{"compound": "Al", "space_group": "Fm-3m", "system": "cleavage through a sheet of Cd on Al sites in the (111) plane, 3.63 Cd per nm² or 1 per 4 primitive cells of the plane, neutral cell, cut between atomic planes 2.30 Å apart", "method": "r2SCAN", "remark": "this method missed its lab check", "change in the relaxed work of separation per Cd atom (its segregation energy from the crystal to the new surface, negative if it embrittles) [eV]": -0.68, "relative change in the relaxed work of separation (from the pure crystal's) [%]": -20.9}